Simulation summary

1. TaHf2Mo3Al2 [C2, monoclinic]: r²SCAN+D3(BJ)-ATM E_form -0.2 eV/atom
2. RbAuS2 [Pmmm, orthorhombic]: DFT-r2SCAN (remark: without LO-TO splitting) top zone-centre optical mode 342 cm^-1
3. ZrTi2AgN [P4/mmm, tetragonal], +1% strain applied along the [110] axis: DFT-PBEsol volume 15 Å³/atom
4. Ga2Se3 [I4_1md, tetragonal], +2.4% (001) biaxial strain, out-of-plane dimension fixed: GW (G0W0 from r²SCAN) theoretical minimum direct band gap 3.125 eV; vs experimental value: unstrained Ga2Se3 (α, sphalerite, F-43m): smallest direct gap = 2.1 eV